Calculated properties

According to DFT-HSE06, neutral palladium on the silver site (site 2 of 2) in intermetallic PdAg$_{3}$ in Pmmn (periodic cell with 32 atoms) has a density of states N(E) averaged over approximately E$_{F}$ ± 0.4 eV of 0.213 states/eV per atom. At the DFT-r2SCAN level, LaLu3W6O24 in P1 shows a density ρ of 7.736 g cm⁻³, a nearest-neighbor distance averaged over all atoms of 1.863 Å, a unit-cell parameter a of 6.824 Å, a unit-cell edge length b of 6.829 Å, a c of 11.32 Å and a La–neighbour distance averaged over the 8 closest atoms of 2.470 Å. At the DFT-PBEsol level, the molybdenum nitride MoN in P31c shows a unit-cell parameter a of 5.684 Å and a c of 5.620 Å. At the mTASK level, a (11$\bar{2}$0)-oriented surface of barium hafnium phosphide BaHfP$_{2}$ in R$\bar{3}$m (film thickness 3.9 Å) shows a VBM depth below vacuum of 3.69 eV. At the DFT-PBEsol level, a ruthenium-for-osmium substitution (site 2 of 2) in osmium silicide OsSi$_{2}$ in Cmce (1 in every 8 substituted) shows a substitutional energy of -0.31 eV. At the MACE-MPA-0 (machine-learned potential) level, intermetallic Ta$_{2}$Fe$_{3}$Co in P6$_{3}$/mmc (remark: without LO-TO splitting) shows a highest Γ-point phonon frequency of 276 1/cm. At the DFT-HSE06 level, a neutral lithium interstitial defect in Br$_{6}$GeRbSb in P312 (27-atom host supercell, chemical potentials taken from the elemental phases) (remark: doubtful: the cell's symmetry or starting geometry may have kept it from a lower structure) shows an E$_{form}$ of -0.80 eV. According to WC, a (010)-oriented surface of lead tin telluride Pb$_{5}$SnTe$_{6}$ in C2/m (film thickness 6.8 Å) has a calculated E$_{g}$ of 0.00 eV. At the DFT-HSE06 level, the (112̄0) facet of rhombohedral Cd₅SSeTe₃ in R3m, #160 (8.9 Å slab) shows a calculated E$_{g}$ of 2.18 eV. According to DFT-PBEsol, Ce$_{2}$F$_{4}$Se(10$\bar{1}$1) in R$\bar{3}$m (film thickness 7.0 Å) has a magnetic moment of 0.29 Bohr magnetons per atom. At the SOGGA level, intermetallic Mg$_{2}$La$_{8}$In(001) in C2/m (film thickness 15.2 Å) shows a density of states N(E) averaged over approximately E$_{F}$ ± 0.2 eV of 1.246 states/eV per atom. According to GAM, the (010) surface of HgSn3SbP in P21/m (4.0 Å film) has a VBM depth below vacuum of 4.22 eV.